Calculated properties

unpassivated silicon (100) in the p(2×2) tilted-dimer structure, surface Si atom (bonded to 3 Si, and to Cl of the adsorbate; 0.3 Å below the adsorbate-free surface's top heavy atom) beside reacted HCl (split into Cl (on Si) and H (on Si)), coverage 0.85 per nm² by PBEsol ΔSCF on r²SCAN+rVV10 geometries (remark: other products may be lower) -> EB(Si 2p3/2) (adsorbate-free surface E_vac = 0, calibrated to one experimental line) 105.10 eV, Si 2p3/2 core-level shift with respect to the substrate line 0.76 eV
bare (010) surface of NiSi (space group Pnma, b < a and b < c), surface Si atom (bonded to 4 Ni and Si, and to N of the adsorbate; level with the adsorbate-free surface's top heavy atom) beside reacted trisilylamine (split into H7NSi3 (on Ni and Si), H (on Si) and H (on Ni)), coverage 0.89 per nm² by r²SCAN ΔSCF on r²SCAN+rVV10 geometries (remark: its lab check passed, but had no case like this; the thin slab distorts; the surface is metastable, as it has a lower form; other products may be lower) -> binding energy of the Si 2p3/2 photoemission line (zero at the Fermi level, calibrated using one measured line) 99.82 eV, Si 2p3/2 core-level shift with respect to the substrate line 0.25 eV, Si 2p3/2 core-level shift excluding final-state screening, relative to the same line of the substrate 0.15 eV, final-state relaxation term in BE(Si 2p3/2) − BE(substrate Si 2p3/2) 0.10 eV
CoSi2(111) (bare, Si-Co-Si termination), surface Si atom (bonded to 3 Co and 3 Si, and to Cl of the adsorbate; 0.1 Å below the adsorbate-free surface's top heavy atom) beside reacted Cl2 (split into 2 × Cl (on Co and Si)), coverage 0.91 per nm² by r²SCAN ΔSCF on r²SCAN+rVV10 geometries (remark: its lab check passed, but had no case like this; other products may be lower) -> binding energy of the Si 2p3/2 photoemission line (zero at the Fermi level, calibrated using one measured line) 99.59 eV, Si 2p3/2 core-level shift with respect to the substrate line 0.21 eV, Si 2p3/2 core-level shift excluding final-state screening, relative to the same line of the substrate 0.28 eV, final-state relaxation term in BE(Si 2p3/2) − BE(substrate Si 2p3/2) -0.07 eV
(101) surface of α-cristobalite SiO2 with Si-CH3 groups at a coverage of 4.9 nm⁻², surface Si atom (bonded to 3 O, and to Cl of the adsorbate; 2.3 Å below the adsorbate-free surface's top heavy atom) beside reacted Cl2 (split into CH3Cl (with CH3 from the slab, with no bond to the surface) and Cl (on Si)), coverage 0.61 per nm² by PBEsol ΔSCF on r²SCAN+rVV10 geometries (remark: its lab check passed, but had no case like this; other products may be lower) -> EB(Si 2p3/2) (adsorbate-free surface E_vac = 0, calibrated to one experimental line) 107.71 eV, Si 2p3/2 core-level shift with respect to the substrate line 0.49 eV
clean RuAl(110) slab, Si atom (in ClSi; bonded to Cl, and to 2 Ru of the surface) of reacted Si2Cl6 (split into Cl3Si2 (on Ru) and 3 × Cl (on Al and Ru)), coverage 1.00 per nm² by RPBE ΔSCF on r²SCAN+rVV10 geometries (remark: its lab check passed, but had no case like this; other products may be lower) -> binding energy of the Si 2p3/2 photoemission line (zero at the Fermi level, calibrated using one measured line) 100.17 eV
amorphous Al2O3 surface with OH at an areal density of 7.2 nm⁻², Si atom (bonded to C and 3 Cl, and to O of the surface) of intact adsorbed Si(nPr)Cl3, coverage 0.90 per nm² by HSE06 ΔSCF on r²SCAN+rVV10 geometries (remark: its lab check passed, but had no case like this; one small patch, and a learned potential made the glass; the surface is metastable, as it has a lower form; at best metastable, as a reacted form is lower; a bond of the surface opens) -> EB(Si 2p3/2) (adsorbate-free surface E_vac = 0, calibrated to one experimental line) 108.09 eV
clean (0001) surface of β-Si3N4, surface Si atom (bonded to 3 N, and to S of the adsorbate; 0.3 Å below the adsorbate-free surface's top heavy atom) beside intact adsorbed EtSH, coverage 0.67 per nm² by HSE06 ΔSCF on r²SCAN+rVV10 geometries (remark: its lab check passed, but had no case like this; the surface is metastable, as it has a lower form; at best metastable, as a reacted form is lower) -> EB(Si 2p3/2) (adsorbate-free surface E_vac = 0, calibrated to one experimental line) 106.93 eV, Si 2p3/2 core-level shift with respect to the substrate line 0.12 eV
clean C54 TiSi2(001) surface, surface Si atom (bonded to 2 Si and 4 Ti, and to Sn of the adsorbate; 0.1 Å below the adsorbate-free surface's top heavy atom) beside reacted Sn(NMe2)4 (split into C2H6NSn (on Si and Ti), 2 × C2H6N (on Ti) and C2H6N (on Si)), coverage 0.64 per nm² by PBEsol ΔSCF on r²SCAN+rVV10 geometries (remark: its lab check passed, but had no case like this; the thin slab distorts; the surface is metastable, as it has a lower form; other products may be lower) -> binding energy of the Si 2p3/2 photoemission line (zero at the Fermi level, calibrated using one measured line) 99.26 eV, Si 2p3/2 core-level shift with respect to the substrate line 0.10 eV
clean Ru(0001) surface, Si atom (bonded to 3 Ru of the surface) of intact adsorbed SiH3, coverage 0.99 per nm² by RPBE ΔSCF on r²SCAN+rVV10 geometries (remark: its lab check passed, but had no case like this; at best metastable, as a reacted form is lower) -> binding energy of the Si 2p3/2 photoemission line (zero at the Fermi level, calibrated using one measured line) 99.17 eV